Calculated properties

tetragonal neodymium iridium phosphide (NdIrP) [I4_1md, no. 109], (110) slab, 4.3 Å thin film; PBEsol; γ_surf 1.29 J m-2
rhombohedral Au-Ag-Sn compound Au2AgSn4 [R-3m, no. 166], (10-11) slab, 11.6 Å thin film; r2SCAN-L; work function φ 4.17 eV
orthorhombic Sr-Pd-Ag compound Sr5Pd2Ag [Fmmm, no. 69], neutral Sr vacancy (V_Sr) (4-fold site), 32-atom simulation cell, with respect to the elemental phases; SevenNet-0 (machine-learned potential); defect formation energy 0.27 eV
CaNiGa2 [Cmcm], (110) surface, 11.2 Å film; r2SCAN+SOC; density of electronic states g(E) within roughly 0.2 eV on either side of the Fermi level 0.474 states/eV per atom